DFT results

Task: estimate the DFT (r2SCAN) result for monoclinic GeO4Si (space group P2/c, no. 13).
Answer: calculated direct gap Eg,dir 3.625 eV

Task: estimate the HSE06@PBE result for orthorhombic Cd3MgSe4 (space group Amm2, no. 38) (uniaxial [100] strain of -3%).
Answer: calculated direct gap Eg,dir 1.592 eV